Crystal, Symmetry, System, Theory, Result
PdAuSn, No. 107, -, DFT (r2SCAN), unit-cell parameter a 3.603 Å; c 8.445 Å; crystallographic density Dx 12.79 g cm⁻³; average nearest-neighbor distance 2.793 Å; shortest interatomic distance 2.775 Å
Sr2CaRuO6, No. 14, "Bi(Ru), 1 in 4", DFT (r2SCAN), unit-cell parameter a 5.769 Å; b lattice parameter 5.900 Å; c 10.01 Å; average distance from the dopant site to its 6 nearest neighbors 2.090 Å; ΔV/V (per-atom volumes) 2.568 %